First-principles data

| Crystal | Symmetry | Functional | DMFT-calculated linear absorption coefficient for 5000 nm light [per μm] | Daylight transmittance of a 10 nm film of the metal from dynamical mean-field theory [%] | Eg from paramagnetic DMFT optics [eV] | Optical spectral weight ratio SW_DMFT/SW_band (0.5 eV cutoff) [%] | DMFT-calculated reflectivity R at λ = 5000 nm [%] | Share of incident solar energy absorbed by a flat surface in DMFT [%] |
|---|---|---|---|---|---|---|---|---|
| CeTiN2 (cerium titanium nitride) | R-3m | r2SCAN+DMFT at 600 K with no U on the anions and no 4f levels on trivalent Ce | 55.1 | 63 | 0.0 | 99 | 96 | 48 |